Computed values

| crystal | system | method | remark | ground-state Bader charge of Mo [e] | final-state Bader charge of Mo, including the core-hole charge [e] |
|---|---|---|---|---|---|
| 0.5 ML O(3-fold hollow)/Mo(110)-(2×1) | surface Mo atom (bonded to 2 O and 10 Mo, and to O of the adsorbate; 1.1 Å below the adsorbate-free surface's top heavy atom) beside reacted HCOOH (split into CHO2 (on Mo) and H (on O)), coverage 0.89 per nm² | r2SCAN on r2SCAN+rVV10 geometries | other products may be lower | 0.72 | 0.26 |